formula  space group  system  method  remark  result
InSb-IV  Cmcm  +2.4% uniaxial strain along [001]  AM05  -  electronic density of states near the Fermi level (within about 0.4 eV) 0.378 states/eV per atom; uniaxial stress (tension positive) 1.213 GPa
rhombohedral BiGaSeTe2  R-3m  -  r2SCAN+rVV10  -  electronic density of states near the Fermi level (within about 0.2 eV) 0.047 states/eV per atom
monoclinic CuNi  C2/m  -  DFT-PBEsol  -  electronic density of states near the Fermi level (within about 0.4 eV) 1.162 states/eV per atom; maximum zone-centre vibrational frequency of the computational cell 297.7 cm⁻¹
cubic Al8NiPt3  Pm-3m  -  DFT-PBEsol  -  lowest ω_opt(Γ) (< 0 if imaginary) 104.7 cm⁻¹
orthorhombic MoSiTa2  Ama2  -  DFT-PBEsol  -  average volume per atom 15.6 Å³ per atom
orthorhombic K2PtS2  Immm  +1% biaxial strain in the (010) plane  DFT-r2SCAN  -  lowest ω_opt(Γ) (< 0 if imaginary) 88.44 cm⁻¹; mean electronic dielectric constant ε∞ 4.988; mean long-wavelength refractive index 2.233
orthorhombic AlO4Sb  Cmcm  on the lattice of AlAsO4  GW (G0W0@HSE06)  -  calculated min. direct gap 4.464 eV
monoclinic LuO4W  P2/c  -  DFT (LDA)  -  electronic density of states near the Fermi level (within about 0.4 eV) 0.439 states/eV per atom
triclinic ordered NaAl0.5Ga0.5S1.5Te0.5  P1  -  DFT-PBEsol  -  E_form -0.96 eV per atom
tetragonal CuIn4Pd  P4/mmm  -  DFT-HSE06  doubtful: it includes the strain energy of another functional's geometry  E_form -0.31 eV per atom
orthorhombic Hf4ScTi  Amm2  -2.4% biaxial strain in the (100) plane  DFT-PBEsol  -  electronic density of states near the Fermi level (within about 0.2 eV) 0.731 states/eV per atom; strain-induced change in total energy 15.00 meV atom⁻¹; ⟨σ∥⟩ (tension positive) -4.857 GPa
delafossite PdCoO2  R-3m  +2.4% biaxial strain in the (0001) plane, other dimensions held  DFT-r2SCAN  -  average nearest-neighbor distance ⟨dNN⟩ 1.943 Å; minimum first-shell coordination distance d_min of O 1.919 Å; longest O bond length in the first coordination shell 2.014 Å
orthorhombic MoNb  Imma  -  DFT-r2SCAN  -  lattice constant a 4.543 Å; unit cell dimension b 4.549 Å; lattice parameter c 6.438 Å; ρ 9.427 g/cm3; average nearest-neighbor distance ⟨dNN⟩ 2.784 Å; average distance between Mo and its 8 nearest neighbours 2.785 Å
ZrSn2S6  R-3  -  HSE06+D3(BJ)  -  lowest ω_opt(Γ) (< 0 if imaginary) 10.70 cm⁻¹
NaRb2TlI6  R-3  -  vdW-DF3-opt1  -  E_form -1.25 eV per atom
trigonal CrS2  P-3m1  -  DFT-r2SCAN  -  net magnetization 0.71 μB/atom